Calculated properties

Mo2O3(100) slab in Pbcn, No. 60, on: cation by r²SCAN+U -> E_ads(CO) on a metal or metalloid ion -1.19 eV, E_ads(H2O) on a metal or metalloid ion -1.30 eV, cation-site adsorption energy of CO relative to that of H2O 0.11 eV
MgZnO2 in Pna21 by r2SCAN meta-GGA -> r2SCAN electronic dielectric constant 3.38
Co10Ge3Si7 in P21, No. 4 by r2SCAN meta-GGA -> atomic volume 11.0 A^3/atom
Ni2Al5Ge in P21/m, (010) surface, no spin by r2SCAN meta-GGA -> workfunction 4.27 eV
LiScHf3Te4Se4 in P3m1, No. 156, Cu interstitial by r²SCAN+rVV10 -> change in total cell magnetisation on addition of one copper atom 0.00 μB
1T-TiTe2(0001) slab by r²SCAN+D4 -> surface energy σ 0.15 J m⁻²
CoNiSi4(101) slab in P4/mmm, No. 123 by RPBE -> hydrogen adsorption energy calculated with the RPBE functional -0.11 eV, RPBE adsorption energy of OH -0.28 eV, RPBE adsorption energy of H relative to that of OH 0.17 eV
Sc4CO3 in Pm-3m, No. 221 by r2SCAN meta-GGA -> computed band gap 0.00 eV
Hg4Cd30Te in C2/m, No. 12 by r²SCAN+rVV10 -> atomic volume 22.3 A^3/atom
Ra2CeRuO6 in Fm-3m, No. 225 by r2SCAN meta-GGA -> B0 145 GPa
Cu5Ga5O10N2 in P2/m by r²SCAN+U+rVV10 -> modulus of rigidity (G) 21 GPa, E-modulus 56 GPa
Y4ZrSi3 in I4/mcm by r2SCAN meta-GGA -> largest atom-resolved magnetic moment 0.82 μB, magnetisation μ0M 0.24 T, abs(P(EF)) 48 %